According to PET-OMat-S (machine-learned potential), a freestanding sheet of ordered ZrSe1.5S0.5 (remark: doubtful: the cell and its end members may not have kept one structure) has an E_mix (reference: ZrS2 and ZrSe2 sheets of the same type) of 0.941 meV per atom.